Calculated properties

NaLiTa$_2$O$_4$ (space group P-3m1) | GGA-PBE | C$_{13}$ 47.53 GPa | C$_{33}$ 249.0 GPa | C$_{44}$ 62.24 GPa | polycrystalline Poisson's ratio ν (Hill average) 0.231 | longitudinal sound velocity v$_l$ (polycrystalline) 5.727 km/s | isotropic aggregate V$_S$ 3.386 km/s
WTaTe$_4$, atomically thin sheet, strained +1.5% along both in-plane axes | DFT-LDA | WF 5.0 eV